Calculated properties

NbAl3 (space group I4/mmm), dissolved Au, rich limits set by the pure elements or spontaneous vacancies, ignoring other compounds
functional: r2SCAN
remark: this method missed its lab check
activation energy for Al-vacancy-mediated diffusion at equilibrium under Nb-rich conditions, referenced to the most stable site: 3.59 eV
equilibrium activation energy Q for diffusion via Al vacancies in the Al-rich limit, measured from its lowest-energy site: 4.34 eV

amorphous ternary oxide containing indium and zinc in a mole ratio of 5 to 1, O atom (bonded to 3 In and 1 Zn; 3.04 Å from the defect) at interstitial H (charge -1; as H on metal; nearest metals In at 1.7 Å, In at 1.8 Å, In at 2.7 Å, Zn at 3.4 Å and Zn at 3.6 Å)
functional: r2SCAN
remark: not checked against measurements; a learned potential made the glass; usually not the lowest form at this charge; without the cell's charged background, about 0.2 eV higher per unit of positive charge; with the core hole its sign may differ
ΔEB(O 1s, initial state) with respect to the pristine-film O average: -0.14 eV
initial-state contribution to the O 1s binding energy shift, referenced to the same atom with no defect present: -0.03 eV

SnF4 (001) surface, reaction Sn(acnac)2* + F* + Hacnac(g) → Sn(acnac)3* + HF(g) (acnac = 4-iminopent-2-en-2-olate) at a top Sn atom (originally bonded to 6 F), surface unit cell of 1.65 nm²
functional: r2SCAN+rVV10
remark: not checked against measurements; a state may be metastable
ligand uptake energy (negative = exothermic): 0.14 eV

wet-etch step in which HF and H3O⁺ in water jointly break the Ge-Si bond of the SiGe cluster model GeH3-SiH3, direct reaction with 1 M pre-associated etchant without forming an adduct, 3 extra explicit solvent waters
functional: ωB97M-V/C-PCM//B3LYP-D4
remark: this method missed its lab check; ωB97M-V's barriers for Ge and SiGe are far above those from measured etch rates
ΔG‡ at 25 °C (maximum rise in G from the reactants or any prior minimum): 208.7 kJ mol⁻¹
log10 of the Eyring rate constant per bond (s⁻¹) at 25 °C and 1 M preassociated etchant: -23.8

4H-SiC (space group P6_3mc, #186), Ti–Si complex (TiSi–SiC), 4H polytype, charge +1, spin 1/2, on the quasi-cubic site of C and the quasi-cubic site of Si, about C3v symmetry, nucleus: Si with 4 C at 1.84 to 1.98 Å and 1 Ti at 2.57 Å, 4.62 Å from the atom with the most spin, mean of 3 alike
functional: DD-PBE0 on HSE06 geometries
remark: the isotropic part lacks core polarization
²⁹Si Fermi contact term: -2.17 MHz
axial spin-dipolar term b of the ²⁹Si A-tensor (A∥ = a_iso + 2b): -3.30 MHz

single Mo adatom on monolayer h-BN under 3% of biaxial tension
functional: PBEsol
remark: the same calculation in r2SCAN+rVV10 missed its lab check on barriers; a barrier under about 0.01 eV isn't resolved; a closer site of lower spin may have been missed
minimum activation energy for surface diffusion by hopping: 0.000 eV

WC (space group P-6m2, #187), Cl hopping between interstitial positions, resting configuration: Cl on an C site, C pushed out, direction of fastest diffusion, weak anisotropy
functional: r2SCAN + harmonic transition-state theory
remark: not checked against measurements; the small cell strains the interstitial, raising its energy; the small cell strains the saddle, raising its energy; a lower path may have been missed; most of the impurity would be trapped at vacancies, so a measured diffusivity would be lower
base-10 logarithm of the diffusivity D (m²/s) at 100 °C: -72.8
base-10 logarithm of the diffusivity D (m²/s) at 400 °C: -43.3
base-10 logarithm of the diffusivity D (m²/s) at 800 °C: -29.7
activation energy for diffusion from the Arrhenius slope at 400 °C: 4.90 eV
log₁₀ of the diffusivity prefactor in m²/s at 400 °C: -6.7

amorphous ZrO2 on amorphous Al2O3, O atom (bonded to 2 Al at 1.73 to 1.76 Å with an angle of 115°; 3.3 Å from the defect's centre; 4.7 Å into the amorphous Al2O3 from the other interface) at an O vacancy (charge 0; 5.2 Å into the amorphous Al2O3 from the interface) in a stack
functional: HSE06 ΔSCF
remark: atoms' shifts narrowly missed their lab check; one small model of the interface
ΔBE (O 1s, same atom, with defect minus without): -0.05 eV

amorphous ternary oxide containing gallium and zinc in a mole ratio of 1 to 1, O atom (bonded to 2 Ga and 2 Zn; 2.73 Å from the defect) at an O vacancy (charge +2; the missing O was bonded to 4 Zn; nearest metals Zn at 1.8 Å, Zn at 2.1 Å, Zn at 2.4 Å, Zn at 2.5 Å and Ga at 3.0 Å)
functional: LAK on r2SCAN geometries
remark: such values missed their lab check; a learned potential made the glass
¹⁷O C_Q: 2.93 MHz

reaction Ru(CH2CHCHCH2)(PhEt)* → Ru(CH2CHCHCH)(PhEt)* + H* on Ru(0001) precovered with 7.5 H per nm², 1.59 nm² cell, PhEt: ethylbenzene
functional: RPBE//rev-vdW-DF2
remark: a bond is so stretched that an adsorbate may be little more than its pieces; the barrier may be far too high, as the path may not begin at the reactant's lowest pose
activation energy (Ea) relative to the adsorbed reactant state: 0.87 eV

β-Si3N4 (space group P63/m), interstitial Ir, charge -3, atom: Si with 4 N at 1.81 to 1.91 Å and 1 Ir at 2.40 Å, 2.4 Å from the defect
functional: HSE06 ΔSCF on r2SCAN geometries
remark: such values missed their lab check; the frozen core may make Si's shifts 10 to 20% too large
Si 2p core-level binding energy shift from the defect-free crystal: -2.17 eV

amorphous ternary oxide containing gallium and zinc in a mole ratio of 1 to 2, Zn atom (bonded to 3 O at 1.85 to 2.00 Å), no defects, quench #4
functional: r2SCAN
remark: such values missed their lab check; a learned potential made the glass
nuclear quadrupole coupling constant C_Q of ⁶⁷Zn: 51.1 MHz
EFG tensor asymmetry: 0.68

Si, O–Zn complex (O_i–Zn_Si), M_tot = 0 μ_B at q = 0, M_tot = 1 μ_B at q = -1, metastable state at q = 0
functional: r2SCAN
remark: such values missed their lab check
luminescence band width at 0 K for capture of a hole by the defect with charge -1: 0.10 eV

antipolar orthorhombic Pbca HfO2 with cation fractions of 3.12% strontium and 3.12% molybdenum, unstressed, disorder represented by a single Hf30SrMoO64 quasirandom cell
functional: r2SCAN
remark: not checked against measurements
energy relative to the polar orthorhombic Pca2_1 phase: -16.0 meV per formula unit

decomposition of WO2Cl2* to WOCl2* + O* over silicon-terminated tetragonal WSi2(112) with preadsorbed chlorine (8.0 atoms/nm²), 1.24 nm² surface supercell
functional: optB88-vdW//rev-vdW-DF2
remark: the same calculation in rev-vdW-DF2 missed its lab check on clean surfaces' barriers; the layer has a lower arrangement that the search missed; the surface itself rearranges; the layer rearranges into a higher form than its reference, and a lower one may exist; may include a further rebuilding of the surface
apparent activation barrier, referenced to the gas-phase reactant: 0.17 eV
difference in gas-referenced transition-state energy between the covered and clean surfaces (covered − clean): 2.11 eV

Mn at the coincidence interface of Cu(111) with O-terminated α-Al2O3(0001), substituting on the most open Cu site, one solute atom per 0.72 nm², matched at 13:4 surface cells, rotated by 13.9°, Al2O3 strained by -4.2% and -4.2%
functional: r2SCAN
remark: not checked against measurements; an idealized interface, with no sites tried inside the Al2O3; a lower, rearranged form isn't counted; the host has moments that may be an artifact
segregation energy relative to a substitutional site in bulk Cu (negative = favorable segregation): -0.12 eV

GaN, F–In complex (F_i–In_Ga), charge 0, spin 1/2, about C1 symmetry, nucleus: Ga with 4 N at 1.91 to 1.94 Å, 1.91 Å from the atom with the most spin
functional: r2SCAN on HSE06 geometries
remark: this charge is never the stable one
⁶⁹Ga quadrupole coupling constant: 13.9 MHz
N↑ − N↓ in the atom's Voronoi cell: -0.002 electrons

clean (111) surface of iridium, band of the skeletal bend at CH bonded to two C and Co (mixed with the antisymmetric Co-C stretch of CH bonded to two C and Co; the lower in wavenumber of 2 such; 2 modes per cell) at the reacting site after the step CoCp(CO)2 → Co(C5H5)(CO)* + CO*, 1.0 nm² supercell
functional: r2SCAN+rVV10
remark: the product may have lower forms
band composition (share of the assigned motion): 72 %

decomposition of Al(C2H5)3* to Al(C2H5)2* + C2H5* on acac-covered Al/Ni-terminated NiAl(110) at 2.4 acac/nm², 1.64 nm² cell, acac: acetylacetonate
functional: harmonic transition-state theory on RPBE//rev-vdW-DF2
remark: may be too fast, as any rise to the separated fragments isn't counted; the reactant is unbound in this method, so this means little
lg(k_fwd/s⁻¹) at 200 °C: 11.2
lg(k_fwd/s⁻¹) at 300 °C: 11.3
lg(k_fwd/s⁻¹) at 400 °C: 11.4

gas-phase reaction SnCl2 + CH3C(O)OH → Sn(CH3C(O)O)Cl + HCl
functional: r2SCAN-D4//ωB97X-D3(BJ)
ΔH_rxn at 298 K: -9.1 kJ mol⁻¹

Si–N bond cleavage by aqueous HF2⁻ in the silicon nitride cluster model Si(OH)3-NH2, 1 explicit waters beyond the reactants, c(etchant) = 1 mol/L, associative
functional: DLPNO-CCSD(T)/CBS//B3LYP-D4 plus ωB97M-V/SMD solvation
remark: this method missed its lab check; with so few waters the separated reactants lie too high, so the etchant seems too reactive
reactant-complex free energy at 25 °C, referenced to the free reactants: 8.9 kJ mol⁻¹
G_rel of the Si–F bond-forming, H-transfer transition state TS1 (25 °C, zero at separated reactants): 49.8 kJ mol⁻¹
G_rel of the 1st intermediate (adduct, T = 25 °C, referenced to separated reactants): 24.1 kJ mol⁻¹
ΔG(TS2, 2 H transfers) vs. separated reactants at 25 °C: 46.5 kJ mol⁻¹
free energy of intermediate 2 (an adduct) with respect to the isolated reactants at 25 °C: -18.9 kJ mol⁻¹
Gibbs free energy change from the isolated reactants to transition state 3 (silicon–nitrogen bond scission) at 25 °C: -7.0 kJ mol⁻¹

reaction H2* → 2 H* on Al-terminated γ-TiAl(110) precovered with 10.2 CH3 per nm², 1.37 nm² surface supercell
functional: optB88-vdW//rev-vdW-DF2
remark: not checked against measurements; the surface itself rearranges; the layer rearranges into a lower form than its reference; the layer has a lower arrangement that the search missed; may include a further rebuilding of the surface
ΔE_rxn (species adsorbed separately): -1.43 eV

amorphous ternary oxide containing indium and zinc in a mole ratio of 2 to 1, O atom (bonded to 2 In and 2 Zn; 3.66 Å from the defect) at interstitial H (charge -1; as H on metal; nearest metals Zn at 1.7 Å, In at 2.1 Å, In at 2.2 Å, In at 3.0 Å and In at 3.0 Å)
functional: LAK on r2SCAN geometries
remark: such values missed their lab check; a learned potential made the glass; usually not the lowest form at this charge
¹⁷O C_Q: -2.37 MHz

Ge, Bi–As complex (BiGe–AsGe), spin magnetic moments of 0 and 1 μB in charge states +2 and +1, respectively
functional: DD-r2SCAN
remark: one charge is never the lowest (negative U); the pair isn't bound at some charges; from an extrapolated curve; such values missed their lab check
lattice relaxation energy in charge state +1, starting from the relaxed structure of charge state +2: 0.08 eV
S (q = +1, from the q = +2 geometry): 8.4